We ran GGA-PBE on Al4GeO8 in C2/m and found that its ΔEf is -2.70 eV per atom.
When WMoO6 in P4mm is calculated with r²SCAN, the ΔEf is -2.18 eV per atom.
We ran MACE-MPA-0 (machine-learned potential) on the tantalum niobium nitride Ta5NbN3 in Cm and found that its ΔEf is -0.90 eV per atom.
When Cd1 In2 S1 Se3 in P1 is calculated with GGA-PBEsol, the ΔEf is -0.55 eV per atom.
We ran SevenNet-l3i5 (machine-learned potential) on Ge2 Hf3 O16 Si2 Sn1 in C2 and found that its ΔEf is -2.58 eV per atom.
When Al3 In3 N4 P2 in P3m1 is calculated with r²SCAN, the ΔEf is -0.41 eV per atom.
We ran r²SCAN on C2 Ge1 Pb3 in P3m1 and found that its ΔEf is 1.12 eV per atom.
When Y2Ga2AlN5 in Cm is calculated with GGA-PBE (remark: doubtful: it includes the strain energy of another functional's geometry), the ΔEf is -0.97 eV per atom.
When the scandium indium nitride ScInN2 in Pmmn is calculated with revPBE (remark: doubtful: it includes the strain energy of another functional's geometry), the ΔEf is -0.59 eV per atom.
When Li1 N4 Na3 Nb1 Sc1 in Pm is calculated with GGA-PBEsol, the ΔEf is -0.73 eV per atom.
When In3Al3SbP2As3 in P31m is calculated with GGA-PBEsol, the ΔEf is -0.27 eV per atom.
We ran MACE-MPA-0 (machine-learned potential) on Al1 Ga3 In2 N12 Sc4 Y2 in C2 and found that its ΔEf is -0.93 eV per atom.